DFT results

Crystal, Space group, System, Functional, Remark, Result
H-passivated InN(000-1), -, "reaction AlCl3(g) + H* → AlCl2* + HCl(g) (exchange with a surface group; the molecule's Cl atom bonds to the surface group's H atom, and the rest of the molecule stays on the surface) at a surface N atom, H on three top atoms in four, 1.30 nm² cell", transition-state theory on rev-vdW-DF2//r²SCAN+rVV10, not checked against measurements; the products lie above the transition state, log10 of the rate constant in s⁻¹ from the adsorbed state at 400 °C -5.7; log10 of the rate constant in s⁻¹ from the adsorbed state at 550 °C -2.1; log10 of the rate constant in s⁻¹ from the adsorbed state at 700 °C 0.4
monoclinic hafnium dioxide, -, "scandium–tungsten defect pair (Sc_Hf–W_Hf), charge +2, spin 1/2, about C1 symmetry, nucleus: O with 3 Hf at 2.04 to 2.18 Å, 2.74 Å from the atom with the most spin", r²SCAN on HSE06 geometries, "the sign means little, as η is near 1", ¹⁷O quadrupole coupling constant -1.55 MHz
(01-12) surface of α-AlF3 at its hexacoordinate site, -, "top Al atom (originally bonded to 6 F) carrying 2 acac (the surface has 2 F fewer), 1.92 nm² cell", r²SCAN+rVV10, a state may be metastable, Bader charge q of the aluminum atom 2.65 e; total Bader charge of the ligands -1.64 e; outward relaxation of the Al atom -0.01 angstrom; shortest bond distance from the Al atom to the surface 1.80 angstrom; number of bonds anchoring the aluminum atom to the surface that remain 4
"bare CoSi2(111), ending in a Si-Co-Si trilayer", -, "surface Si atom (bonded to 3 Co and 2 Si, and to Cl and W of the adsorbate; 0.1 Å below the adsorbate-free surface's top heavy atom) beside intact adsorbed WOCl4, coverage 0.91 per nm²", r²SCAN on r²SCAN+rVV10 geometries, "partly dissociated, with a bond stretched by over 18%; at best metastable, as a reacted form is lower", "net Bader charge of the silicon atom in the ground state 0.74 e; Si Bader charge (core-hole state, incl. hole charge) -0.30 e"
amorphous oxide with a metal composition of In:Ga:Zn = 2:1:3, -, "O atom (bonded to 2 Ga and 1 Zn; 3.23 Å from the defect) at interstitial H (charge +1; as a hydroxyl; nearest metals Ga at 2.4 Å, Zn at 2.6 Å, Zn at 2.7 Å, In at 2.7 Å and Ga at 3.0 Å)", DFT (r2SCAN), such values missed their lab check; a learned potential made the glass, electric quadrupole coupling constant C_Q of the O-17 nucleus 3.73 MHz; EFG asymmetry parameter η 0.82
InGaZnO4, P2/m, "W on In's site next to interstitial O, with its cations ordered, on the In site with 6 O neighbours at a mean 2.19 Å, net spin 1 μB at charge +2 and 0 μB at charge +1, in a metastable form at charge +2", DD-r²SCAN, one charge is never the lowest (negative U), (+2/+1) charge transition level above the VBM 1.13 eV; (+2/+1) charge transition level below the CBM 2.95 eV
amorphous Ga-Zn oxide (Ga:Zn = 1:1), -, "H atom (of a hydroxyl; nearest O at 0.972 and 2.34 Å; its O has Ga at 1.93 Å (which has 5 O), Zn at 1.98 Å (4 O), Zn at 2.31 Å (5 O)) at interstitial H (charge -1; as a hydroxyl; nearest metals Zn at 2.4 Å, Ga at 2.4 Å, Zn at 2.4 Å, Zn at 2.6 Å and Ga at 3.2 Å)", LAK on r²SCAN geometries, "such values missed their lab check, which had only other elements; a learned potential made the glass; metals trap two of the electrons; includes a lasting rearrangement of the glass", C_Q (e²qQ/h) of ²H 0.277 MHz; EFG asymmetry parameter η 0.05
amorphous In-Zn oxide (In:Zn = 1:1), -, "Zn atom (bonded to 5 O at 2.00 to 2.32 Å), defect-free, quenched sample 6", r²SCAN with semicore states, such values missed their lab check; a learned potential made the glass, ⁶⁷Zn C_Q -18.2 MHz
MoP (molybdenum monophosphide), P-6m2, "free-standing 1.13 nm thick (11-20) film, 7 atomic layers, with 5.6 H atoms/nm² adsorbed in an ordered layer on the top face", RPBE on rescaled r²SCAN geometries, functionals differ widely on its moments, N(E_F) per atom of the conductor 0.742 states/(eV atom)
(110) face of bare tungsten, -, "ordered monolayer of the carboxylic acid C12H25NO2 (R-COOH → RCOO* + ½ H2, R = 11-aminoundecyl), 4.72 molecules per nm², 1 per cell", r²SCAN+rVV10 on rev-vdW-DF2 geometries, not checked against measurements, work function of the surface without the monolayer 5.02 eV
MoF6 on B/Mo(110) at an B precoverage of 23.2 atoms/nm², -, 1.12 nm² cell, r²SCAN+rVV10//rev-vdW-DF2, the same calculation in rev-vdW-DF2 missed its lab check on clean surfaces, adsorbate binding energy (negative = attractive) -1.13 eV; adsorption energy difference from the bare surface (positive if weaker) 2.24 eV
atomic bromine (one atom) on free-standing pristine ML 1H-WSe2, -, at the transition state for passing through, r²SCAN+rVV10, bonds of the sheet break open; new bonds form within the sheet, largest harmonic wavenumber from the guest-only partial Hessian (sheet frozen) 252 cm^-1; harmonic frequency of the adsorbate's 2nd highest mode (frozen substrate) 126 cm^-1